DFT results

Ag2InGaSSe3 (P1)
functional: DFT (PBEsol)
remark: doubtful: the gap is so narrow that the bands may be inverted
electron effective mass m*: 0.04 m0

Al3PAsSb (C2221), at 3 GPa
functional: DD-RSH-CAM
calculated minimum vertical band gap: 1.777 eV

TaNbAsSb (Pc)
functional: PET-OMAD-S (machine-learned potential)
Hill-averaged shear modulus G_H: 69.84 GPa
isotropic Young's modulus in the Voigt–Reuss–Hill (VRH) scheme: 182.0 GPa
VRH Poisson's ratio: 0.303
longitudinal wave velocity of the polycrystalline aggregate: 4.905 km/s
speed of sound (shear waves, polycrystal): 2.607 km/s
Debye temperature from elastic constants: 325.0 K

BaNiZnAs2 (I-4m2)
functional: hybrid DFT (HSE06)
density of states N(E) averaged over approximately E_F ± 0.2 eV: 0.494 states/eV per atom